Calculated properties

Ag2Cu3Al5 (C2/m), (010) surface, 8.3 Å film by GGA-PBEsol -> workfunction 4.72 eV